Simulation summary

Within PBEsol+DMFT, W2MoCrN4 (P-6, #174) is found to have a calculated VBM–CBM gap of 0.0 eV.
Within HSE, rock salt HgO (Fm-3m, #225) is found to have a calculated VBM–CBM gap of 0.0 eV. Experimentally, HgO (Pnma) has a band gap of 2.2 eV.
In3Al2P3Sb2 (Imm2, #44) (uniaxial [100] strain of +0.5%) was studied in evGW0@r2SCAN, where its calculated VBM–CBM gap equals 1.2 eV.
pyrochlore Bi2Sn2O7 (uniaxial [110] strain of +1%) was studied in HSE, where its calculated VBM–CBM gap equals 3.8 eV. As measured, unstrained Bi2Sn2O7 (phase not stated) has an optical gap of 2.79 eV (powder, direct-transition Tauc plot, UV-vis diffuse reflectance).
Ge2H2Cl4 (P21/c, #14) was studied in optB88-vdW, where its calculated VBM–CBM gap equals 4.1 eV.
Within HSE12s, Ag8Al3Ga3 (Pm, #6) (Pm ordering, 29% unlike pairs) is found to have a calculated VBM–CBM gap of 0.0 eV.
Within LDA, Br (Cmce, #64) (pressure: 1 GPa) is found to have a calculated VBM–CBM gap of 1.0 eV.
Within r²SCAN, NaLiNb2Te4 (P-3m1, #164) is found to have a calculated VBM–CBM gap of 0.6 eV.